DFT results

formula; symmetry; system; method; remark; result
rhombohedral Y3In3ZrTe8; R-3m, rhombohedral; -; r2SCAN meta-GGA; -; theoretical HOMO-LUMO gap 0.000 eV
stannite Cu2ZnGeSe4; I-42m, tetragonal; -; rVV10; -; theoretical HOMO-LUMO gap 0.000 eV
monoclinic ordered In0.5Al0.5As0.625Sb0.375; Cm, monoclinic; neutral antimony vacancy (next to 1 Al and 3 In), calculated in a cell of 32 atoms; vdW-DF-C09; -; theoretical HOMO-LUMO gap 0.000 eV
trigonal GeSb4Se4; P-3m1, trigonal; lead substitutional on germanium, sublattice concentration 1/4; r²SCAN+rVV10; -; theoretical HOMO-LUMO gap 0.000 eV
monoclinic KScTi2O6; C2/c, monoclinic; calcium substitutional on scandium, sublattice concentration 1/4; r²SCAN0; -; "theoretical HOMO-LUMO gap 3.040 eV; total spin moment per cell 1 μB; maximum spin magnetic moment on a single atom 0.488 μB"
monoclinic In2AlPSb2; Cm, monoclinic; gallium substitutional on aluminum (next to 2 P and 2 Sb), sublattice concentration 1/6; DFT-LDA; -; theoretical HOMO-LUMO gap 0.100 eV
tetragonal Pb7SnS8; P4/mmm, tetragonal; neutral sulfur-on-lead antisite defect (site 4 of 4), calculated in a cell of 32 atoms; DFT (PBEsol); doubtful: the moment doesn't fit the electron count, so bands are partly filled on this k-mesh; theoretical HOMO-LUMO gap 0.000 eV
orthorhombic Mg2GeO4; Fddd, orthorhombic; neutral germanium vacancy, calculated in a cell of 28 atoms; DD-r²SCANH; -; "theoretical HOMO-LUMO gap 4.135 eV; total spin moment per cell 4 μB; maximum spin magnetic moment on a single atom 0.897 μB"
cubic Ta3Zn2N; P4_132, cubic; zirconium substitutional on tantalum, sublattice concentration 1/12; HSE06 hybrid DFT; -; theoretical HOMO-LUMO gap 0.000 eV
ZrSnS4; P1; Ga substituting for Sn (site 1 of 2), 1 in 4; r²SCAN+D3(BJ); -; theoretical HOMO-LUMO gap 0.000 eV
Cu2ZnGeTe4; I-42m; As substituting for Cu, 1 in 8; HSE06 hybrid DFT; -; theoretical HOMO-LUMO gap 0.000 eV
orthorhombic Ti2Pd2InSb; Fdd2, orthorhombic; neutral titanium vacancy, calculated in a cell of 24 atoms; r2SCAN meta-GGA; doubtful: the moment doesn't fit the electron count, so bands are partly filled on this k-mesh; "theoretical HOMO-LUMO gap 0.000 eV; theoretical maximum gap around the Fermi energy 0.425 eV"
orthorhombic HfPdSi; Pnma, orthorhombic; arsenic substitutional on silicon, sublattice concentration 1/8; HSE06 hybrid DFT; -; theoretical HOMO-LUMO gap 0.000 eV
β-InSe; P6_3/mmc, hexagonal; -; vdW-DF2; -; theoretical HOMO-LUMO gap 0.000 eV
monoclinic ordered PbS0.75Se0.25; P2/m, monoclinic; -; r²SCAN+SOC; -; theoretical HOMO-LUMO gap 0.053 eV
monoclinic ordered Ga0.75Al0.25As; P2_1, monoclinic; cadmium substitutional on gallium (site 3 of 3), sublattice concentration 1/12; PBEsol+D3(BJ); -; theoretical HOMO-LUMO gap 0.000 eV
rhombohedral Tl2InTiCl6; R-3, rhombohedral; sulfur substitutional on chlorine, sublattice concentration 1/18; HISS; -; "theoretical HOMO-LUMO gap 2.756 eV; total spin moment per cell 2 μB; maximum spin magnetic moment on a single atom 0.885 μB"
Y2TaNbO8; Cm; Mo substituting for Ta, 1 in 4; DSH; -; "theoretical HOMO-LUMO gap 3.808 eV; total spin moment per cell 1 μB; maximum spin magnetic moment on a single atom 0.543 μB"
orthorhombic InGa3Al3Sb7; Imm2, orthorhombic; neutral native gallium interstitial, calculated in a cell of 28 atoms; HSE06 hybrid DFT; -; theoretical HOMO-LUMO gap 0.000 eV
Ti4AlN3; P63/mmc; Sb substituting for Al, 16.7% Sb; HSE06 hybrid DFT; -; theoretical HOMO-LUMO gap 0.000 eV
trigonal SrCoO6At; P312, trigonal; neutral hydrogen interstitial defect, calculated in a cell of 27 atoms; DFT (PBEsol); -; theoretical HOMO-LUMO gap 0.198 eV
rhombohedral Pb3CdS2Se2; R-3m, rhombohedral; gallium substitutional on cadmium, sublattice concentration 1/4; HSE06 hybrid DFT; -; theoretical HOMO-LUMO gap 0.000 eV
orthorhombic GaAl6P2As5; Imm2, orthorhombic; neutral aluminum vacancy (site 1 of 6), calculated in a cell of 28 atoms; r²SCAN+SOC; -; theoretical HOMO-LUMO gap 0.000 eV
orthorhombic AgBiSnS4; Imma, orthorhombic; antimony substitutional on tin, sublattice concentration 1/4; HSE06 hybrid DFT; -; theoretical HOMO-LUMO gap 0.000 eV